Simulation summary

Formula & Symmetry & Case & Functional & Remark & A(¹¹B) principal value (smallest in magnitude) [MHz] & Intermediate-magnitude principal value of A(¹¹B) [MHz] & ¹¹B hyperfine tensor eigenvalue of largest magnitude [MHz] & Core polarisation term of the ¹¹B isotropic HFCC [MHz] \\
\hline
h-BN & P6$_3$/mmc & carbon substituting for nitrogen next to beryllium substituting for boron (CN–BeB), at the measured lattice, charge 0, spin 1, about C2v symmetry, nucleus: B with 3 N at 1.44 to 1.45 Å, 3.74 Å from the atom with the most spin, mean of 2 alike & DFT-HSE06 & the ground state is unsure; in a test radical the isotropic part was over 25% off the all-electron value & 2.39 & 2.57 & 5.41 & -0.31 \\
4H-CSi & - & germanium substituting for silicon next to boron substituting for silicon (GeSi–BSi), 4H polytype, charge 0, spin 1/2, on the hexagonal site of Si and the hexagonal site of Si, about C1 symmetry, nucleus: B with 3 C at 1.64 to 1.67 Å, part of the defect, 2.42 Å from the atom with the most spin & DFT-HSE06 & in a test radical the isotropic part was over 25% off the all-electron value & 1.48 & -4.24 & -4.36 & -0.07 \\